## anticotunnite lithium sulfide (010), film thickness 7.5 Å
DFT-PBEsol results
E_vac − E_CBM: 1.7 eV

## cobalt monoboride (CoB) (No. 63)
DFT-r2SCAN results
density of electronic states g(E) within roughly 0.4 eV on either side of the Fermi level: 0.405 states/eV per atom

## ferric arsenate (FeAsO4) (No. 31), (100) facet, film thickness 11.6 Å
PBEsol+U results
remark: not the ground state
total magnetic moment per atom: 0.8 Bohr magnetons per atom

## In3RhScMg (No. 51), Ta incorporated on the Sc sublattice (Ta_Sc), substitution level 1/4
DFT-r2SCAN results
density of electronic states g(E) within roughly 0.4 eV on either side of the Fermi level: 0.403 states/eV per atom

## CoFe6 (110) (No. 139), film thickness 4.0 Å
DFT-r2SCAN results
total magnetic moment per atom: 2.7 Bohr magnetons per atom

## CoAsO4 (No. 30), Ir incorporated on the Co sublattice (Ir_Co), substitution level 1/4
DFT-r2SCAN results
a: 4.803 Å
lattice parameter b: 4.272 Å
unit-cell parameter c: 5.316 Å
avg. dopant–NN distance (6 neighbors): 1.990 Å
change in average atomic volume: 3.508 %

## NiCo8MoTa2 (No. 156), neutral Ta vacancy defect (Vac_Ta) (next to 10 Co, 3 Ni and 3 Ta), supercell size: 36 atoms
MVS results
density of electronic states g(E) within roughly 0.4 eV on either side of the Fermi level: 1.113 states/eV per atom
spin polarization near EF: -42.61 %
total magnetic moment per cell: 43.64 Bohr magnetons
largest atomic spin magnetic moment: 2.148 Bohr magnetons

## La2SeS3 (Imm2)
MACE-MPA-0+D3(BJ) (machine-learned potential) results
isotropic aggregate VS: 1.936 km/s
Debye temperature derived from elastic moduli: 219.6 K

## Zn4Au5Ge (101) (No. 123), film thickness 12.5 Å
DFT-HSE06 results
computed band gap: 0.0 eV

## Ti5Te8 (No. 12), neutral Te vacancy defect (Vac_Te) (site 2 of 3), supercell size: 26 atoms
optB88-vdW results
density of electronic states g(E) within roughly 0.4 eV on either side of the Fermi level: 0.942 states/eV per atom

## ordered In0.6Ga0.4P (100) (No. 5), film thickness 18.0 Å
DFT-r2SCAN results
surface energy per unit area: 1.2 J m⁻²

## tantalum disilicide (TaSi2) (No. 153)
SCAN+rVV10 results
density of electronic states g(E) within roughly 0.4 eV on either side of the Fermi level: 0.290 states/eV per atom

## ZrNi5As (P4/mmm)
DFT-r2SCAN results
density of electronic states g(E) within roughly 0.4 eV on either side of the Fermi level: 0.417 states/eV per atom

## GaPd2Ba (10-10) (No. 194), film thickness 11.4 Å
DFT-HSE06 results
vacuum work function: 3.1 eV

## KSnH (P21/m)
r2SCAN+SOC results
electron effective mass m*: 0.15 m_0

## Al6Ru (No. 63), In incorporated on the Al sublattice (In_Al) (site 3 of 3), substitution level 1/24
r2SCAN+rVV10 results
density of electronic states g(E) within roughly 0.4 eV on either side of the Fermi level: 0.258 states/eV per atom